DFT results

Ba3Sb2O8 (R-3m) | a fit to the RPA's screening (on r2SCAN's bands) | range-separation parameter of the model dielectric function: 1.35 Å⁻¹